Simulation summary

Compound & Space group & System & Theory & Bulk modulus B [GPa] \\
\hline
TaAu₃ & I4/mmm & - & DFT-HSE06 & 199 \\
Ni₂AuSn & P4/mmm & - & MACE-MPA-0 (machine-learned potential) & 136 \\
HfBi & P213 & - & DFT-PBEsol & 105 \\
Hg₃S₂Se & R3m & on the lattice of Cd3S2Se & DFT-PBEsol & 64 \\